the second transition state in the aqueous cleavage of the Si-Si bond of Si(GeH3)2(OH)-SiH3 (a cluster model of SiGe) by HF (3 further explicit waters, etchant at 1 mol/L, associative path; at this point: Si-Si breaks and 2 H transfers) was studied in B3LYP-D4/C-PCM, where its Si-Si bond distance (bond to the leaving group) equals 3.523 Å and its imaginary frequency magnitude equals 65 cm-1.
Within r2SCAN meta-GGA, the Σ85 (920)[001] symmetric tilt grain boundary in fcc Al (remark: not checked against measurements) is found to have an ideal work of separation referenced to relaxed pristine surfaces of 1.61 J m-2 and a work of cohesion of the perfect crystal across the grain-boundary planes of 2.29 J m-2.
Within LAK ΔSCF on r2SCAN geometries, an In atom (neighbours O at 2.12, 2.13, 2.16, 2.35 and 2.48 Å; H at 1.88 Å; nearest metal Ga at 3.08 Å; 1.88 Å from the defect) at interstitial H (charge -1; as H on metal; nearest metals In at 1.9 Å, Ga at 2.0 Å, Zn at 2.6 Å, Ga at 3.1 Å and Zn at 3.4 Å) in InGaZnO₄ in the amorphous state (remark: not checked against measurements; a learned potential made the glass; usually not the lowest form at this charge; without the cell's charged background, about 0.2 eV higher per unit of positive charge) is found to have an In 3d core-level binding energy shift relative to the In average in the defect-free film of -0.04 eV.
trimethylsilyldimethylamine adsorbed on unpassivated copper (100) (molecularly adsorbed at 0.99 per nm²) was studied in r2SCAN+rVV10, where its net charge of the adsorbed species by Bader partitioning equals -0.01 e and its adsorbate-induced work function change equals -1.22 eV.
gaseous CCl2Br2 (name: dibromodichloromethane) was studied in binary-encounter-Bethe (BEB) theory on Hartree-Fock orbitals with an ωB97M-V threshold (remark: not checked against measurements), where its Maxwellian EII rate coefficient at kT_e = 2 eV equals 3e-16 m³/s, its Maxwellian EII rate coefficient at kT_e = 3 eV equals 2.8e-15 m³/s, its Maxwellian EII rate coefficient at kT_e = 5 eV equals 2e-14 m³/s and its Maxwellian EII rate coefficient at kT_e = 10 eV equals 1.1e-13 m³/s.
a single gas-phase pair of neutral Nb and Tl atoms (spin treatment: unrestricted, state: lowest found) was studied in scalar-relativistic r2SCAN, where its expectation value of S² at a separation of 0.35 Å equals 0.48, its expectation value of S² at a separation of 0.4 Å equals 2.01, its expectation value of S² at a separation of 0.45 Å equals 2.83, its expectation value of S² at a separation of 0.5 Å equals 2.24, its expectation value of S² at a separation of 0.6 Å equals 2.01 and its expectation value of S² at a separation of 0.7 Å equals 2.01.
Within transition-state theory on optB88-vdW//r2SCAN+rVV10, the reaction Ru(dmbd)(CO)3 → Ru(dmbd)(CO)3* (between the inhibitors; Ru(dmbd)(CO)3 = tricarbonyl(2,3-dimethylbutadiene)ruthenium) at a full inhibitor layer of (dimethylamino)trimethylsilane (bound by SiMe3(NMe2) → SiC5H14N* + ½ H2; 1.9 per nm²) on bare Ru(0001) surface (supercell area 1.57 nm², p_gas = 10 Pa) (remark: not checked against measurements; from a constrained structure, not a true saddle; the inhibitors move aside, over an unknown barrier; the top may be a constrained point on the way into the layer; with estimated vibrations) is found to have a log10 of the net turnover frequency in s⁻¹ at 150 °C, neglecting competing reactions of -8.9, a log10 of the net turnover frequency in s⁻¹ at 250 °C, neglecting competing reactions of -7.7 and a log10 of the net turnover frequency in s⁻¹ at 350 °C, neglecting competing reactions of -6.8.
An O atom (bonded to 1 In, 1 Ga and 1 Zn at 1.82 to 2.17 Å) in In-Ga-Zn oxide (amorphous, 2:1:3 metal atomic ratio) (non-defective cell, melt-quench realization 2) was studied in HSE06 on r2SCAN geometries (remark: such values missed their lab check; a learned potential made the glass; the sign means little, as η is near 1), where its ¹⁷O quadrupole coupling constant (C_Q) equals 3.85 MHz.
Within r2SCAN meta-GGA, Ge in solid solution in tantalum disilicide (P6₂22, #180) (rich conditions defined by equilibrium with the elemental solids or by vacancy formation energies falling to zero, other intermetallic or compound phases disregarded) (remark: not checked against measurements) is found to have an equilibrium activation energy for diffusion by the interstitial mechanism, relative to its most stable site (Ta-rich limit) of 5.81 eV and an equilibrium activation energy for diffusion by the interstitial mechanism, relative to its most stable site (Si-rich limit) of 5.12 eV.
An O atom (bonded to 4 Zn; 3.60 Å from the defect) at interstitial H (charge +1; as a hydroxyl; nearest metals Ga at 2.5 Å, Zn at 2.5 Å, Zn at 2.5 Å, Zn at 2.6 Å and Zn at 2.9 Å) in In-Ga-Zn oxide (amorphous, 1:1:4 metal atomic ratio) was studied in r2SCAN meta-GGA (remark: such values missed their lab check; a learned potential made the glass), where its ¹⁷O quadrupole coupling constant (C_Q) equals 1.29 MHz and its electric-field-gradient (EFG) asymmetry η equals 0.65.
Within r2SCAN meta-GGA, Ta,N-codoped t-ZrO₂ (P42/nmc) with 12.5% Ta on the cation sublattice and 6.25% N on the anion sublattice (relaxed lattice parameters and positions (zero stress), one Zr₂₈Ta₄O₆₀N₄ SQS, no configurational averaging) (remark: the same calculation in r2SCAN+rVV10 missed its lab check) is found to have a relative energy with respect to the ferroelectric Pca2_1 phase of 30.2 meV per formula unit.
Within rev-vdW-DF2, the reaction AlH2(N(CH3)3)* → AlH(N(CH3)3)* + H* on Al-terminated θ-CuAl2(001) (remark: the surface itself rearranges) is found to have an Al–H distance in the transition state, breaking bond of 4.13 Å, an abs(ν_imag) at the TS, rigid slab of 402 cm-1 and a zero-point energy correction to the forward activation energy of -0.05 eV.
Within transition-state theory on HSE06-D3(BJ)//r2SCAN+rVV10, the etch step *Ga + *NH2 + HF(g) → *Ga-F + NH3(g) (HF turning NH2 into NH3; once the site has reacted with 2 HF) on bare GaN(10-10) (0.99 nm² cell) (remark: not checked against measurements; the products lie above the transition state) is found to have a common logarithm of the rate in s⁻¹ per empty site for crossing the barrier from the gas at 1 Torr and 250 °C of -5.9, a common logarithm of the rate in s⁻¹ per empty site for crossing the barrier from the gas at 1 Torr and 600 °C of -2.3, a base-10 logarithm of the first-order rate constant in s⁻¹ for reaction of the adsorbed reactant at 25 °C of -16.2, a base-10 logarithm of the first-order rate constant in s⁻¹ for reaction of the adsorbed reactant at 250 °C of -3.4 and a base-10 logarithm of the first-order rate constant in s⁻¹ for reaction of the adsorbed reactant at 600 °C of 3.4.
Within detailed balance with unit sticking on r2SCAN+rVV10//rev-vdW-DF2, H2 adsorbed on Rh(211) (remark: the same calculation in rev-vdW-DF2 missed its lab check on binding energies; the slab's lower magnetic state isn't used) is found to have a log10 of the rate constant for desorption in s⁻¹ at 200 °C of 6.5, a log10 of the rate constant for desorption in s⁻¹ at 300 °C of 7.8 and a log10 of the rate constant for desorption in s⁻¹ at 400 °C of 8.7.
Within PW6B95-D3(BJ)//ωB97X-D3(BJ), the precursor complex in the gas-phase ligand metathesis of MoO₂Br₂ with AlCl₃ giving MoO₂BrCl and AlBrCl₂ (singlet state) (remark: not checked against measurements) is found to have an enthalpy relative to the separated reactants at 298 K of -97.5 kJ/mol.
Within HSE06 on r2SCAN geometries, Ti-doped InGaZnO₄ (R3m, 25% of Zn sites substituted, 3.1×10²¹ cm⁻³) (Ga/Zn layer-ordered crystal, periodic neutral dopants, pristine r2SCAN cell, no SOC) (remark: not checked against measurements; dopant states pin the Fermi level, so the carrier count is an estimate; the valence band edge is ill-defined) is found to have a mean energy of the second-lowest majority-spin Ti d level in the conduction band (above the valence band edge) of 4.67 eV, a bottom of the second-lowest majority-spin Ti d level in the conduction band (above the valence band edge) of 4.64 eV, a top of the second-lowest majority-spin Ti d level in the conduction band (above the valence band edge) of 4.70 eV, a filling of the second-lowest majority-spin Ti d level in the conduction band of 1 % and a share on Ti of the second-lowest majority-spin Ti d level in the conduction band of 85 %.
Within HSE06 on r2SCAN+rVV10 geometries, SrTiO₃ perovskite ((110) film, -0.5% epitaxial strain, Cm phase) (remark: not checked against measurements; its symmetry isn't settled) is found to have a calculated band gap Eg of 3.47 eV.
Within HSE06 ΔSCF on r2SCAN+rVV10 geometries, a Zr atom (bonded to 4 I) of gaseous zirconium tetraiodide (ZrI4) (isolated-molecule calculation) (remark: its lab check passed, but lacked some of these elements; less sure for a transition metal in a compound) is found to have a shift in Zr 3d5/2 core ionisation energy relative to zirconium attached to 4 Cl in ZrCl₄ gas of -1.27 eV.
Within rev-vdW-DF2, SiHF₃_ad → SiF₃_ad + H_ad on RhSi(011) (MnP-type, Si-terminated, axes b < a < c) (remark: the saddle is mainly another motion than the bond's breaking) is found to have a Si–H distance in the transition state, breaking bond of 1.52 Å, an abs(ν_imag) at the TS, rigid slab of 30 cm-1, a q_ads(TS), net Bader charge of -0.07 e and a zero-point energy correction to the forward activation energy of -0.01 eV.
The reaction H* + H* → H2(g) (recombinative desorption) at two bonded surface atoms (Ga-H and As-H) on otherwise clean Al₀.₅Ga₀.₅As(110) surface (in-plane supercell area 1.36 nm²) was studied in HSE06-D3(BJ)//r2SCAN+rVV10 (remark: not checked against measurements; one random arrangement of the alloy), where its reaction energy ΔEr to the isolated products equals 0.20 eV, its reaction energy with products still adsorbed equals 0.09 eV and its product desorption energy equals 0.11 eV.
the polar Pca2₁ phase of ZrO₂ with 3.12 cat.% Mg and 6.25 cat.% Ta (σ = 0, Zr₂₉Ta₂MgO₆₄ SQS (one configuration), monodomain, direction 1 = longest axis, direction 3 = +P defined from the fluorite structure) was studied in HSE06 hybrid DFT (remark: not checked against measurements), where its piezoelectric coefficient e33 equals -1.46 C m⁻², its piezoelectric coefficient e31 equals -2.28 C m⁻², its piezoelectric coefficient e32 equals -1.83 C m⁻², its piezoelectric coefficient e15 equals -0.36 C m⁻² and its piezoelectric coefficient e24 equals 0.64 C m⁻².
Within ωB97M(2)//PBE0-D3(BJ), the gas-phase reaction LaCp3(NHMe2) → LaCp3 + HNMe2 (remark: not checked against measurements) is found to have a bond dissociation energy at 298 K (as an enthalpy) of 86.7 kJ/mol.
An ordered monolayer of the thiol C8H18S (R-SH → RS* + ½ H2, R = octyl) on pristine Pt(111) (Γ = 3.75 molecules nm⁻², 1/cell) was studied in optB88-vdW on rev-vdW-DF2 geometries (remark: this kind of calculation missed its lab check; such changes were mostly too negative; noisy by about 0.05 eV), where its change in work function after coating (Δφ) equals -2.07 eV.
The Cᵢ defect in diamond cubic silicon (q = +1, 1 unpaired spin, defect density 1e20 cm⁻³, without phonon-carrier scattering) was studied in r2SCAN + T-matrix and Boltzmann transport (remark: this method missed its lab check on dopants that give free carriers; leaves out scattering by the defect's spin or reorientation), where its lattice thermal conductivity at 300 K with defect scattering from force-constant changes only (defect mass neglected) equals 80.4 W/(m·K).